| Crystal | Symmetry | Method | Remark | Result |
|---|---|---|---|---|
| orthorhombic PdCs₂As₂ | No. 63 | r2SCAN + spin-orbit coupling | The undoped crystal's own electrons and holes change the coefficient by 10 μV/K or more up to 10¹⁹ per cm³ at 900 K, and the second set's often at heavier doping and lower temperature too. Those values hang on the gap, and on giving electrons and holes the same relaxation time. r2SCAN usually makes a gap too narrow. HSE06 gives these bands a gap of 1.40 eV | undoped conductivity over relaxation time (a, 600 K) 0.0013 ×10¹⁸ per Ω m s; undoped conductivity over relaxation time (a, 900 K) 0.056 ×10¹⁸ per Ω m s; undoped conductivity over relaxation time (b, 600 K) 0.00035 ×10¹⁸ per Ω m s; undoped conductivity over relaxation time (b, 900 K) 0.014 ×10¹⁸ per Ω m s; undoped conductivity over relaxation time (c, 600 K) 0.0016 ×10¹⁸ per Ω m s; undoped conductivity over relaxation time (c, 900 K) 0.062 ×10¹⁸ per Ω m s |
| monoclinic Be₂KB₃O₇ | No. 15 | r²SCAN | - | mean phonon frequency (K) 134 cm-1; mean phonon frequency (Be) 674 cm-1; mean phonon frequency (B) 923 cm-1; mean phonon frequency (O) 551 cm-1 |
| Li6Pb2O7 | P-1 | r²SCAN | - | rms displacement along one axis at 0 K (Li) 0.087 Å; rms displacement along one axis at 0 K (Pb) 0.030 Å; rms displacement along one axis at 0 K (O) 0.063 Å |
| ZrSnF6 | P2/c | r2SCAN+rVV10 | - | mean on site force constant (Zr) 420 N/m; mean on site force constant (Sn) 124 N/m; mean on site force constant (F) 111 N/m |
| orthorhombic MgSrSi | No. 62 | r²SCAN | - | rms displacement along one axis at 0 K (Sr) 0.045 Å; rms displacement along one axis at 0 K (Mg) 0.061 Å; rms displacement along one axis at 0 K (Si) 0.055 Å |
| orthorhombic PtGeSe | No. 29 | r²SCAN | - | elastic constant (C44) 62.7 GPa; elastic constant (C55) 65.8 GPa; elastic constant (C66) 63.7 GPa |
| orthorhombic IrZrSi | No. 62 | r²SCAN | - | plasma energy 2.9 eV; root mean square Fermi speed 0.31 ×10⁶ m/s; coupling weighted logarithmic mean phonon energy 17 meV; coupling weighted root mean square phonon energy 22 meV; lambda times mean square phonon energy 330 meV²; phonon energy below which half of lambda lies 15 meV |
| hexagonal BaSb | No. 187 | r2SCAN+rVV10 and r2SCAN | signs depend on the cell's orientation | piezoelectric stress coefficient (e22) -0.08 C/m² |